First-principles data

PtPd5GeSi2 [Amm2], (010) surface, 22.3 Å film | HSE12s | average DOS within approximately ±0.2 eV of the Fermi level 0.163 states/eV per atom
ZnPd6Si (100) surface [No. 139], 8.1 Å slab | DFT (PBEsol) | average DOS within approximately ±0.2 eV of the Fermi level 0.590 states/eV per atom
CuCa2Ge2 [No. 12] | DFT (PBEsol) | average DOS within approximately ±0.2 eV of the Fermi level 0.334 states/eV per atom | G_VRH 44.41 GPa | Young's modulus (Voigt–Reuss–Hill average) 107.7 GPa | ν_H 0.212 | longitudinal sound velocity v_l (polycrystalline) 5.114 km s⁻¹ | transverse wave speed c_T in a polycrystalline solid 3.092 km s⁻¹
La6GeTe5 (010) surface [No. 12], 13.5 Å slab | HSE06 hybrid DFT | average DOS within approximately ±0.2 eV of the Fermi level 0.522 states/eV per atom